First-principles data

Formula & Theory & Remark & Result \\
\hline
Cl/1T-PtSe$_2$ monolayer (single adatom) & transition-state theory on rev-vdW-DF2 with r2SCAN+rVV10's prefactor & the same calculation in r2SCAN+rVV10 missed its lab check on barriers & hopping rate per path in the easiest direction at 25 °C 2.6e+09 s⁻¹; hopping rate per path in the easiest direction at 100 °C 1e+10 s⁻¹; hopping rate per path in the easiest direction at 250 °C 4.8e+10 s⁻¹; hopping rate per path in the easiest direction at 400 °C 1.1e+11 s⁻¹ \\
single W adatom on Ru(0001) with Ag in a quarter of its top layer & transition-state theory on RPBE with PBEsol's prefactor & not checked against measurements; the added element's arrangement is assumed & hopping rate per path in the easiest direction at 25 °C 1.9e-26 s⁻¹; hopping rate per path in the easiest direction at 100 °C 8.9e-19 s⁻¹; hopping rate per path in the easiest direction at 250 °C 4.9e-10 s⁻¹; hopping rate per path in the easiest direction at 400 °C 3.4e-05 s⁻¹ \\
Ge monomer on bare RuAl(110) & transition-state theory on RPBE with rev-vdW-DF2's prefactor & the same calculation in r2SCAN+rVV10 missed its lab check on barriers; the prefactor is assumed, and may be tenfold off & hopping rate per path in the easiest direction at 25 °C 0.0089 s⁻¹; hopping rate per path in the easiest direction at 100 °C 8.9 s⁻¹; hopping rate per path in the easiest direction at 250 °C 23000 s⁻¹; hopping rate per path in the easiest direction at 400 °C 1.8e+06 s⁻¹ \\
a single Co adatom on Cu(111) with Ge in a quarter of its top layer & transition-state theory on r2SCAN+rVV10 & not checked against measurements; the added element's arrangement is assumed; only a scale, as the barrier is under 3 kT & hopping rate per path in the easiest direction at 25 °C 1.9e+11 s⁻¹; hopping rate per path in the easiest direction at 100 °C 3e+11 s⁻¹; hopping rate per path in the easiest direction at 250 °C 5.3e+11 s⁻¹; hopping rate per path in the easiest direction at 400 °C 7.3e+11 s⁻¹ \\
a single Mo adatom on Al(111) with Mg in a quarter of its top layer & transition-state theory on RPBE with r2SCAN+rVV10's prefactor & not checked against measurements; the adatom is metastable, as it's lower once it enters or rearranges the surface; functionals disagree on its spin; the added element's arrangement is assumed & hopping rate per path in the easiest direction at 25 °C 22 s⁻¹; hopping rate per path in the easiest direction at 100 °C 3800 s⁻¹; hopping rate per path in the easiest direction at 250 °C 1.3e+06 s⁻¹; hopping rate per path in the easiest direction at 400 °C 3.5e+07 s⁻¹ \\
single V adatom on clean Si(100)-p(2×2) with buckled dimers & transition-state theory on r2SCAN+rVV10 & this method missed its lab check on barriers; a lower route may have been missed; the adatom is metastable, as it's lower once it enters or rearranges the surface; it lies within the top layers, so is no ordinary adatom; assumes that the spin changes freely along the path; functionals disagree on its spin & hopping rate per path in the easiest direction at 25 °C 8.9e-05 s⁻¹; hopping rate per path in the easiest direction at 100 °C 0.25 s⁻¹; hopping rate per path in the easiest direction at 250 °C 2200 s⁻¹; hopping rate per path in the easiest direction at 400 °C 340000 s⁻¹ \\
Mn_1 on monolayer WS$_2$ & transition-state theory on r2SCAN+rVV10 & this method missed its lab check on barriers; functionals disagree on its spin; only a scale, as the barrier is under 3 kT & hopping rate per path in the easiest direction at 400 °C 2.7e+11 s⁻¹ \\
one adsorbed Cl atom on an Hf(0001) substrate & transition-state theory on PBEsol & the same calculation in r2SCAN+rVV10 missed its lab check on barriers & hopping rate per path in the easiest direction at 25 °C 2.4e+09 s⁻¹; hopping rate per path in the easiest direction at 100 °C 1e+10 s⁻¹; hopping rate per path in the easiest direction at 250 °C 5e+10 s⁻¹; hopping rate per path in the easiest direction at 400 °C 1.2e+11 s⁻¹ \\
one adsorbed Zn atom on an Pd(100) substrate & transition-state theory on RPBE with PBEsol's prefactor & the same calculation in r2SCAN+rVV10 missed its lab check on barriers; the slab's magnetism may be an artefact & hopping rate per path in the easiest direction at 25 °C 210 s⁻¹; hopping rate per path in the easiest direction at 100 °C 25000 s⁻¹; hopping rate per path in the easiest direction at 250 °C 5.8e+06 s⁻¹; hopping rate per path in the easiest direction at 400 °C 1.2e+08 s⁻¹ \\
one adsorbed C atom on an Rh(111) substrate & transition-state theory on r2SCAN+rVV10 with PBEsol's prefactor & this method missed its lab check on barriers; the slab's magnetism may be an artefact & hopping rate per path in the easiest direction at 25 °C 23 s⁻¹; hopping rate per path in the easiest direction at 100 °C 5000 s⁻¹; hopping rate per path in the easiest direction at 250 °C 2.4e+06 s⁻¹; hopping rate per path in the easiest direction at 400 °C 7.4e+07 s⁻¹ \\
Au_1 on bare monoclinic HfO$_2$($\bar{1}$11) & transition-state theory on rev-vdW-DF2 with r2SCAN+rVV10's prefactor & the same calculation in r2SCAN+rVV10 missed its lab check on barriers & hopping rate per path in the easiest direction at 25 °C 9.2e+06 s⁻¹; hopping rate per path in the easiest direction at 100 °C 1.1e+08 s⁻¹; hopping rate per path in the easiest direction at 250 °C 1.8e+09 s⁻¹; hopping rate per path in the easiest direction at 400 °C 8.6e+09 s⁻¹ \\
one adsorbed Pd atom on an Au(111) substrate & transition-state theory on r2SCAN+rVV10 & this method missed its lab check on barriers & hopping rate per path in the easiest direction at 25 °C 1.7e+10 s⁻¹; hopping rate per path in the easiest direction at 100 °C 4.5e+10 s⁻¹ \\